{"formula": "alpha-quartz SiO2", "xc": "non-SCC DFTB (tight binding)", "relative energy vs. the I41/amd polymorph [meV/atom]": -9.00}